Calculated properties

PBE gives a (1 1 0) slab of MnCoPdNi in Pmm2, orthorhombic (6.5 Å slab) a mean distance to the nearest neighbour of 2.478 Å, a distance between the film's outermost nuclei of 4.575 Å and a shortest distance between two atoms of 2.393 Å.
PBE gives a Cl substitutional on Se (6-fold site) in AgCrSe2 in R3m, rhombohedral (1-in-14 replacement) a mean distance from the doped site to its 6 nearest neighbours of 2.985 Å and a change in volume per atom of 1.262 %.